Computed values

Within r2SCAN meta-GGA, Hf in dilute solid solution in D8m Mo5Si3 (remark: it replaces Mo; with a chemical potential of -0.31 eV for the replaced atom) is found to have a solution energy relative to the elemental solute of -1.03 eV.
Within r²SCAN+rVV10, Fe in dilute solid solution in mitrofanovite Pt3Te4 (space group R-3m) (remark: it replaces Pt; with a chemical potential of -0.25 eV for the replaced atom) is found to have a solution energy relative to the elemental solute of 0.81 eV.
A dilute substitutional Hf impurity at the vanadium site in tetragonal V8N (space group P4_2/mnm) was studied in r2SCAN meta-GGA (remark: with a chemical potential of -0.03 eV for the replaced atom), where its solution energy relative to the elemental solute equals 0.40 eV.
Within r2SCAN meta-GGA, Mo in dilute solid solution in orthorhombic ZrSi2 (space group Cmcm) (remark: it replaces Zr; with a chemical potential of -1.97 eV for the replaced atom) is found to have a solution energy relative to the elemental solute of 0.31 eV.
Within r2SCAN meta-GGA, Sn in dilute solid solution in hexagonal Co2Al5 (space group P6_3/mmc) (remark: it replaces Al; with a chemical potential of -0.24 eV for the replaced atom) is found to have a solution energy relative to the elemental solute of 0.97 eV.
A dilute O solute on N's site in HfTi7N8 (space group Fm-3m) was studied in r2SCAN meta-GGA (remark: with a chemical potential of -2.92 eV for the replaced atom), where its solution energy relative to the elemental solute equals -4.68 eV.
Mg in dilute solid solution in β1-Cu3Al was studied in r2SCAN meta-GGA (remark: it replaces Al; with a chemical potential of -0.61 eV for the replaced atom), where its solution energy relative to the elemental solute equals 0.05 eV.
Within r2SCAN meta-GGA, Pt in dilute solid solution in γ-TiAl (space group P4/mmm) (remark: it replaces Al; with a chemical potential of -0.74 eV for the replaced atom) is found to have a solution energy relative to the elemental solute of -2.22 eV.
A dilute Sn solute in Au (space group Fm-3m) was studied in r2SCAN meta-GGA (remark: it replaces Au), where its solution energy relative to the elemental solute equals 0.09 eV, its solution energy referenced to the solute chemical potential at saturation equals 0.35 eV, its change in volume on solute incorporation equals 5.1 Å³ per solute atom and its strongest solute–vacancy binding energy among neighboring sites equals 0.18 eV.
Within r2SCAN meta-GGA, Se in dilute solid solution in white tin (Sn) (remark: it replaces Sn) is found to have a solution energy relative to the elemental solute of -0.20 eV, a change in volume on solute incorporation of -2.0 Å³ per solute atom and a strongest solute–vacancy binding energy among neighboring sites of 0.23 eV.
Cu in dilute solid solution in hexagonal Nb3Se4 (space group P6_3/m) was studied in r2SCAN meta-GGA (remark: it replaces Nb; with a chemical potential of -0.83 eV for the replaced atom), where its solution energy relative to the elemental solute equals 1.04 eV.
Within r2SCAN meta-GGA, Ni in dilute solid solution in hexagonal Co3Ru (space group P-6m2) (remark: it replaces Ru; with a chemical potential of 0.0 eV for the replaced atom) is found to have a solution energy relative to the elemental solute of -0.51 eV.
A dilute substitutional B impurity at the Si site in monoclinic Ni3PdSi4 (space group P2_1/m) was studied in r2SCAN meta-GGA (remark: with a chemical potential of -0.1 eV for the replaced atom), where its solution energy relative to the elemental solute equals 1.22 eV.
Within r2SCAN meta-GGA, P in dilute solid solution in monoclinic ordered TiGe0.5Si0.5 (space group P2_1/m) (remark: it replaces Si; with a chemical potential of -0.27 eV for the replaced atom) is found to have a solution energy relative to the elemental solute of -0.78 eV.
Au in dilute solid solution in cubic Zr3Zn3N (space group Fd-3m) was studied in r2SCAN meta-GGA (remark: it replaces Zn; with a chemical potential of -0.44 eV for the replaced atom), where its solution energy relative to the elemental solute equals -1.01 eV.
A dilute Bi solute in Cu (space group Fm-3m) was studied in r2SCAN meta-GGA (remark: it replaces Cu), where its solution energy relative to the elemental solute equals 2.02 eV, its solution energy referenced to the solute chemical potential at saturation equals 2.02 eV, its change in volume on solute incorporation equals 16.2 Å³ per solute atom and its strongest solute–vacancy binding energy among neighboring sites equals 0.62 eV.